Calculated properties

At the vdW-DF-cx level, Ca2Bi2Se5 (space group P-3m1) shows a magnetic moment per atom of 0.0 μ_B/atom.